Computed values

[LAK on r²SCAN geometries] a-InGaZnO4 (cooling rate 270 K/ps), Zn atom (neighbours O at 1.90, 2.01 and 2.06 Å; nearest metal Ga at 2.78 Å; 1.9 Å from the defect) at an O vacancy (charge +1; the missing O was bonded to 1 In and 3 Zn; nearest metals In at 1.6 Å, Zn at 1.9 Å, Zn at 2.3 Å, Zn at 2.4 Å and Ga at 3.6 Å) (remark: not checked against measurements; a learned potential made the glass; the isotropic part lacks core polarization; this form is never the stable one in HSE06): isotropic value of the ⁶⁷Zn hyperfine A tensor = 132 MHz, ⁶⁷Zn hyperfine principal value (smallest in magnitude) = 123 MHz, ⁶⁷Zn HFC tensor principal value of intermediate magnitude = 126 MHz, principal ⁶⁷Zn HFCC (largest in magnitude) = 146 MHz
[PBEsol on r²SCAN geometries] NbN (space group P-6m2), Mo on Nb's site, rich limits set by the pure elements or spontaneous vacancies, ignoring other compounds (remark: not checked against measurements): heat of solution of bulk molybdenum at the Nb-rich limit = 1.24 eV, heat of solution of bulk molybdenum at the N-rich limit = -1.43 eV
[rev-vdW-DF2//r²SCAN+rVV10] bare InP(110), reaction AsH2C(CH3)3(g) → AsHC(CH3)3* + H* (dissociative adsorption; AsHC(CH3)3 goes to the In atom and H to the P atom) at two bonded surface atoms (bare In and bare P), 1.47 nm² cell (remark: not checked against measurements): ΔE_ads of the pre-reaction complex (negative when bound) = -0.86 eV, energy change on forming the product from the separated reactants = -1.03 eV
[r²SCAN] Al (space group Fm-3m), under a constant hydrostatic tension of 2 GPa, in tension along [100], other stresses relaxed, stress and strain counted from the hydrostatic state: dilatation at 15% applied strain in tension = 8.3 %, dilatation at 17.5% applied strain in tension = 10.0 %